We ran r2SCAN with semicore states on an O atom (bonded to 1 Ga and 2 Zn at 1.83 to 2.04 Å) in amorphous InGaZnO4 of low density (5.24 g/cm³) (defect-free, quenched sample 6) (remark: such values missed their lab check; a learned potential made the glass; the sign means little, as η is near 1) and found that its quadrupole coupling C_Q of ¹⁷O is 4.45 MHz.